DFT results

3C-SiC (space group F-43m, No. 216), B–C defect pair (B<sub>Si</sub>–C<sub>Si</sub>), 3C polytype, charge 0, spin 1/2, about Cs symmetry, nucleus: C with 4 Si at 1.88 to 1.89 Å, 2.94 Å from the atom with the most spin, mean of 2 alike by DD-PBE0 on HSE06 geometries → carbon-13 contact hyperfine coupling 13.6 MHz, axial component b of the carbon-13 hyperfine tensor (A∥ = a + 2b) 4.15 MHz, net unpaired spin inside the atomic Voronoi polyhedron 0.038 electrons
C (space group Fd-3m, No. 227), Zn substitutional (Zn<sub>C</sub>), charge +1, spin 3/2, about Td symmetry, nucleus: C with 4 C at 1.54 to 1.55 Å, 2.54 Å from the atom with the most spin, mean of 12 alike by PBEsol on HSE06 geometries → carbon-13 contact hyperfine coupling 1.30 MHz, axial component b of the carbon-13 hyperfine tensor (A∥ = a + 2b) -0.32 MHz, net unpaired spin inside the atomic Voronoi polyhedron 0.011 electrons
monoclinic ZrO2 (space group P21/c), C on O's site next to Ge on Zr's site, charge +1, spin 1/2, on the O site with 4 Zr at a mean 2.21 Å, about C1 symmetry, nucleus: C with 1 O at 1.41 Å, 1 Ge at 1.90 Å and 2 Zr at 2.33 to 2.72 Å, part of the defect and with the most spin by r²SCAN on HSE06 geometries (remark: this charge is never the stable one; in a test radical the isotropic part was over 25% off the all-electron value) → carbon-13 contact hyperfine coupling 170 MHz, axial component b of the carbon-13 hyperfine tensor (A∥ = a + 2b) 70.3 MHz